Calculated properties

formula	case	method	remark	distance from Al to its nearest bonded Ru neighbour [Å]	maximum Al–Ru bond length [Å]	smallest bonded Al–Al distance [Å]	longest Al-Al bond distance [Å]	distance from Al to the bonded Al atom of the adsorbate [Å]
pristine RuAl(110)	surface Al atom (bonded to 6 Ru and 4 Al, and to Al of the adsorbate; 0.1 Å below the adsorbate-free surface's top heavy atom) beside intact adsorbed AlMe2Cl, adsorbed at a surface density of 1.00 × 10¹⁴ per cm²	r2SCAN+rVV10	at best metastable, as a reacted form is lower	2.50	2.62	2.84	2.99	2.70